DFT results

AgCrF6 in P-1 was studied in r²SCAN+U, where its Vzz(Ag) equals -18.4 ×10²¹ V/m², its asymmetry parameter η of the Ag EFG tensor equals 0.35, its Vzz(Cr) equals -7.80 ×10²¹ V/m², its asymmetry parameter η of the Cr EFG tensor equals 0.85, its Cr quadrupolar coupling constant CQ (absolute value) equals 28.3 MHz and its Cr NQR frequency ν_NQR (highest line) equals 15.7 MHz.
Within DFT (r2SCAN), SmFe4P12 in Im-3 is found to have a Vzz(Sm) of 0.00 ×10²¹ V/m², a Vzz(Fe) of 3.24 ×10²¹ V/m², an asymmetry parameter η of the Fe EFG tensor of 0.00, a Vzz(P) of -5.47 ×10²¹ V/m² and an asymmetry parameter η of the P EFG tensor of 0.68.
Within DFT (r2SCAN), hexagonal Ca₃NiIn₃Sn₂ in P6̄2m is found to have a Vzz(Ca) of -0.85 ×10²¹ V/m², an asymmetry parameter η of the Ca EFG tensor of 0.17, a Ca quadrupolar coupling constant CQ (absolute value) of 0.837 MHz, a Ca NQR frequency ν_NQR (highest line) of 0.179 MHz, a Vzz(Ni) of 4.31 ×10²¹ V/m² and an asymmetry parameter η of the Ni EFG tensor of 0.00.
L12 MnZn3 in Pm-3m was studied in DFT (r2SCAN), where its Vzz(Mn) equals 0.63 ×10²¹ V/m², its asymmetry parameter η of the Mn EFG tensor equals 0.00, its Mn quadrupolar coupling constant CQ (absolute value) equals 5.01 MHz, its Mn NQR frequency ν_NQR (highest line) equals 1.50 MHz, its Vzz(Zn) equals 3.21 ×10²¹ V/m² and its asymmetry parameter η of the Zn EFG tensor equals 0.00.